Computed values

- Co2AgS4 [Fd-3m], at 2.5 GPa: DFT-PBEsol cell volume per atom 15.5 Å3/atom